Computed values

At the one-shot HSE06 on r2SCAN+rVV10 orbitals and geometries level, a slab model of the orthorhombic Pbcn HfO$_{2}$ (100) surface (free-standing, 5 cation layers) (indexed on a 4.9 × 5.7 × 5.2 Å cell, bare) (remark: not checked against measurements; the k-mesh can miss a band edge) shows an electron affinity from the bulk CBM, averaged over both surfaces of 2.29 eV.
According to r²SCAN, gadolinium- and scandium-doped Pca2_1 HfO$_{2}$ with the two dopants on 3.12% and 3.12% of the cation sites respectively and 1.56% of the O sites vacant for charge compensation (stress-free, one quasi-random Hf30GdScO63 cell) has a mean static dielectric constant at fixed strain of 21.5, an ε$_{aa}$(0) at fixed strain, a being the long axis of 19.1, a low-frequency dielectric constant along [010], clamped cell of 23.1 and a static dielectric constant along the polar c axis at fixed strain of 22.4.
According to ωB97M-V//ωB97X-D3(BJ), the bimolecular gas-phase exchange SiCl(CH$_{3}$)$_{3}$ + AlH$_{3}$ → SiH(CH$_{3}$)$_{3}$ + AlH$_{2}$Cl has a quantum tunnelling correction factor at 100 °C from the Eckart model for the highest transition state of 1, a quantum tunnelling correction factor at 200 °C from the Eckart model for the highest transition state of 1, a quantum tunnelling correction factor at 300 °C from the Eckart model for the highest transition state of 1 and a quantum tunnelling correction factor at 400 °C from the Eckart model for the highest transition state of 1.
At the transition-state theory on rev-vdW-DF2//r2SCAN+rVV10 level, the reaction [C4H9O3P]H* + Hf(NMe2)4 → [C4H9O3P]Hf(NMe2)3* + HNMe2 (Hf(NMe2)4 = tetrakis(dimethylamido)hafnium) at a full inhibitor layer of butylphosphonic acid (bound by BuPO3H2 + OH* → PC4H10O3* + H2O; 4.7 per nm²) on amorphous Ta2O5 with 4.7 OH per nm² (1.27 nm² cell, gas at 10 Pa) (remark: not checked against measurements; an unconfirmed saddle; one patch of a glass that a learned potential made; the slab has a lower form; with estimated vibrations) shows an Arrhenius activation energy for reaction from the adsorbed state (250 °C) of 1.09 eV, a log10 of the first-order rate constant for reaction of the adsorbed species, in s⁻¹, at 250 °C of 0.4 and a log10 of the reaction probability per surface collision at 250 °C of -15.9.
At the transition-state theory on r2SCAN+rVV10 level, the reaction Si-O + H2O → Si-OH + H-O of one molecule with one Si-O bond in Al$_{2}$SiO$_{5}$ in non-crystalline form (at one 1.61 Å bond picked for a low transition state, with the attacked Si bonded to 4 O, and the leaving O to 1 Si and 1 Al at an angle of 122° to the bond) (remark: not checked against measurements; a learned potential made the glass; other bonds change too; includes the molecule's move from another atom, where it may react more easily; the attacked bond doesn't fully break; no tunnelling or back reaction) shows a log10 of the pre-exponential factor in s⁻¹ at 25 °C, including the zero-point contribution of 14.8, a log10 of the pre-exponential factor in s⁻¹ at 400 °C, including the zero-point contribution of 13.8 and a log10 of the pre-exponential factor in s⁻¹ at 900 °C, including the zero-point contribution of 13.6.
At the transition-state theory on rev-vdW-DF2//r2SCAN+rVV10 level, tetraisopropoxohafnium adsorbed on a full inhibitor layer of butanethiol (bound by BuSH → C4H9* + S* + ½ H2; 2.7 per nm²) on W (110), bare (1.48 nm² cell, gas at 10 Pa) (remark: not checked against measurements; its electronic state is in doubt; with estimated vibrations) shows a log10 of the equilibrium fractional coverage by the intact molecule at 250 °C, ignoring reactions of -8.1.
At the r²SCAN level, a Ga atom (bonded to 5 O; 2.62 Å from the defect) at interstitial H (charge -1; as a hydroxyl; nearest metals Zn at 2.5 Å, Ga at 2.6 Å, Zn at 2.6 Å, Zn at 2.6 Å and In at 2.7 Å) in a-InGaZnO (In:Ga:Zn = 3:1:2) (remark: such values missed their lab check; a learned potential made the glass; it may ionize in a larger cell; metals trap two of the electrons, and in HSE06 such forms are almost never as stable as charge +1; includes a lasting rearrangement of the glass) shows a nuclear quadrupole coupling constant C_Q of ⁷¹Ga of 11.2 MHz and an electric field gradient asymmetry parameter of 0.30.
According to r2SCAN+rVV10, a surface N atom (bonded to 2 H and Si, and to Hf of the adsorbate; 0.1 Å above the adsorbate-free surface's top heavy atom) beside the adsorbed product of the step N-Hf(NEtMe)3* + NH3 → N-Hf(NH2)(NEtMe)2* + HNEtMe (earlier: Hf(NEtMe)4 binds at N-H and loses NEtMe as HNEtMe) on β-Si3N4(0001) with 6.0 NH2 and 6.0 NH per nm² (coverage 0.67 per nm²) (remark: the product may have lower forms) has a shortest N-H bond distance of 1.01 Å, a length of the longest nitrogen–hydrogen bond of 1.02 Å, a bond length d(N-Si) of 1.76 Å and a surface–adsorbate N–Hf bond length of 2.57 Å.